Computed values

crystal  space group  system  method  result
ordered Hf0.5Zr0.25Ti0.25N  Cmmm  -  PBEsol  largest Hf–ligand distance in the first coordination shell 2.223 angstrom
ordered Hf0.75Zr0.25O2  Amm2  -0.75% biaxial strain in the (010) plane  PBEsol  largest Hf–ligand distance in the first coordination shell 2.067 angstrom; strain along the (010) plane normal 0.600 %
ordered Hf0.5Zr0.5O2  Cmmm  +1% biaxial strain in the (001) plane  PBE  largest Hf–ligand distance in the first coordination shell 2.116 angstrom; strain along the (001) plane normal -0.601 %
monoclinic HfO2  -  +3% biaxial strain in the (001) plane  PBEsol  largest Hf–ligand distance in the first coordination shell 2.285 angstrom; strain along the (001) plane normal -2.456 %
ordered Hf0.5Ti0.5O2  P21  +0.8% biaxial strain in the (001) plane  PBEsol  largest Hf–ligand distance in the first coordination shell 2.201 angstrom; strain along the (001) plane normal -0.632 %
CoHf3NiSi3  Amm2  -0.8% biaxial strain in the (001) plane  PBE  largest Hf–ligand distance in the first coordination shell 3.383 angstrom; strain along the (001) plane normal 0.762 %
CuHf2Ni  Amm2  +1.6% biaxial strain in the (010) plane  PBEsol  largest Hf–ligand distance in the first coordination shell 2.779 angstrom
GeHfTe4  Cmc21  -  PBE+D3(BJ)  largest Hf–ligand distance in the first coordination shell 3.010 angstrom
ordered Hf0.5Ti0.5Se2  Cmmm  +4.5% uniaxial strain along [100]  r2SCAN  largest Hf–ligand distance in the first coordination shell 2.848 angstrom; ⟨ε_⊥⟩ -0.612 %
HfTi3Si4  Pm  -4.5% uniaxial strain along [100]  PBEsol  largest Hf–ligand distance in the first coordination shell 2.785 angstrom; ⟨ε_⊥⟩ 1.198 %
CGe3HfSi3  Pmm2  -3% biaxial strain in the (100) plane  PBEsol  largest Hf–ligand distance in the first coordination shell 2.166 angstrom; strain along the (100) plane normal 2.495 %
F10HfSn3  Pmmm  at 3 GPa  PBE  largest Hf–ligand distance in the first coordination shell 2.187 angstrom; volume strain ε_V -3.617 %
Hf2N4NbZr  P2/m  -2.4% biaxial strain in the (001) plane  PBE  largest Hf–ligand distance in the first coordination shell 2.213 angstrom; strain along the (001) plane normal 2.132 %
Hf2MgO5  Cmcm  -0.5% biaxial strain in the (010) plane  PBEsol  largest Hf–ligand distance in the first coordination shell 2.225 angstrom; strain along the (010) plane normal 0.402 %